At the LDA level, lutetium digermanate (C2/m) shows a ΔEf of -2.88 eV atom⁻¹. According to r2SCAN, a neutral Si vacancy in Ba2Si3O8 (P21) has a ΔM_tot per vacancy of 0.00 μB. At the r²SCAN+rVV10 level, the IrCo2(001) surface (Cmcm) shows a WF of 5.16 eV. According to r²SCAN+rVV10, the ordered Mg0.75Cd0.25Se(110) surface (P-43m) has a χ (semilocal DFT) of 3.88 eV and an ionization potential (semilocal DFT) of 6.48 eV. At the r2SCAN level, Mn7Si3O14 (P21) shows a ΔEf of -2.34 eV atom⁻¹. According to r2SCAN, Mo3Ti3B4 (Amm2) has a ΔEf of -0.72 eV atom⁻¹. At the derived from HSE06, and from the study of doping limits (r²SCAN, against HSE06's band edges) level, GaGeO3 (P-31m) shows a doping-limit window width of 0.93 eV. According to r2SCAN, the Au16ScY15(111) surface (Fm-3m) has a surface energy σ of 1.16 J m-2. According to r²SCAN+rVV10, a (11-1) slab of uzonite (tetraarsenic pentasulfide) has a surface energy σ of 0.18 J m-2. According to r2SCAN, GaScO3 (R-3) has a net magnetic moment μ of 0.00 μ_B/atom. At the r2SCAN level, Fe2W Laves phase shows an elongation of the Wulff shape of 1, a flatness of the Wulff polyhedron of 1, an area fraction of the dominant facet family in the Wulff shape of 27 %, an average surface energy of the equilibrium crystal shape of 2.91 J m-2, a formation energy of a 5-nanometer particle of 0.419 eV atom⁻¹ and a sphericity (Wulff construction) of 0.98. At the HSE06 level, BiLaBa2O6 (C2/m) shows a calculated band gap of 3.65 eV. Measurements on it find an optical gap of 1.77 eV (monoclinic double perovskite, powder, diffuse reflectance). According to r2SCAN, NiCoTi2 (P4/mmm) has a net magnetic moment μ of 0.00 μ_B/atom. At the r²SCAN+rVV10 level, Y3AsTe2 (C2/m) shows an elongation of the Wulff shape of 1.02, a flatness of the Wulff polyhedron of 1.001, an area fraction of the dominant facet family in the Wulff shape of 66 %, an average surface energy of the equilibrium crystal shape of 0.70 J m-2, a formation energy of a 5-nanometer particle of -1.527 eV atom⁻¹ and a sphericity (Wulff construction) of 0.81. At the r²SCAN+rVV10 level, CdDyRbSe3 (Cmcm) shows a calculated density of 5.64 g/cm³ and an energy relative to competing phases of 21 meV/atom. According to r²SCAN+D4, LaSe2S (Cmcm) has a bulk modulus of 51 GPa.